First-principles data

Formula & Case & Method & Remark & Cross-section at the top of the only O K-edge NEXAFS peak [Mb] \\
\hline
a-In–Ga–Zn–O with cation ratio In:Ga:Zn = 1:1:4 & O atom (neighbours Zn at 1.92 Å (which has 4 O), Zn at 1.96 Å (4 O), Zn at 1.97 Å (4 O), Zn at 2.03 Å (4 O)), quenched, defect-free, sample ID 4, 1 eV broadening applied, energy calibrant: measured ZnO peak & r2SCAN with half a core hole & not checked against measurements; a learned potential made the glass & 1.23 \\